DFT results

crystal  symmetry  case  functional  result
Sc₂In₂AlN₅  R3̄m, #166  -  r2SCAN meta-GGA  formation energy per atom -1.1 eV atom⁻¹
MgV₂O₂F₈  C2/m, #12  -  SCAN+rVV10  calculated band gap 3.6 eV
Ti₃Mo₂Pd  P4/mmm, #123  -  r2SCAN meta-GGA  basal-plane resistivity due to electron-phonon scattering at 300 K 33.51 μΩ-cm; phonon-induced electrical resistivity in the c direction at 300 K 63.57 μΩ-cm; electron-phonon interaction constant lambda 0.828; electron mean free path at 300 K 2.641 nm
LiCu₂VS₄  P4̄2m, #111  -  HSE06 hybrid DFT  calculated band gap 2.0 eV
VMo₂AlC₂  P6₃/mmc, #194  -  HSE06 hybrid DFT  calculated band gap 0.0 eV
MgMoN₂  P6₃/mmc, #194  -  PBE0-1/3  calculated band gap 2.3 eV
MgTi2Sn  P4/mmm  -  DFT (PBEsol)  ρ × λ (directional average) 10.62 10⁻¹⁶ Ω m²; ρλ figure of merit for basal-plane transport 9.888 10⁻¹⁶ Ω m²; product of resistivity and electron mean free path along the c direction 12.44 10⁻¹⁶ Ω m²; polycrystalline Poisson's ratio ν (Hill average) 0.251; longitudinal acoustic velocity (polycrystalline average) 5.677 km/s; polycrystalline shear wave velocity 3.274 km/s
Ca2Sn3O8  C2/m  -1% uniaxial strain along [010]  DFT (PBEsol)  strain energy per atom 0.747 meV/atom; uniaxial stress (+ tensile, − compressive) -1.734 GPa
HfScTi2P2  P4mm  -  r2SCAN meta-GGA  V/N 16 Å^3/atom
AgInSn₂  P4/mmm, #123  -  HSEsol  electronic density of states near the Fermi level (within about 0.2 eV) 0.312 states/eV per atom; average band velocity magnitude at EF 10.66 10⁵ m/s
disodium hexafluorotitanate  P3̄1m, #162  -  r2SCAN meta-GGA  static εr 6
Ca3AlO4F  I4/mcm  -  DD-r2SCANH  calculated min. direct gap 8.659 eV